Simulation summary

Calculations on an F atom (bonded to C; F-C 1.33 Å; one of 6 alike) of intact adsorbed octafluorocyclobutane on bare β-Si3N4 (0001) surface (surface coverage 0.67 nm⁻²) with HSE06 ΔSCF on r²SCAN+rVV10 geometries (remark: not checked against measurements; the surface is metastable, as it has a lower form; at best metastable, as a reacted form is lower; less sure, as electrons probably drifted into a level that the hole pulls down) yield an E_B(F 1s) − E_B(F 1s, F bonded to C in C4F8 gas) of -0.09 eV.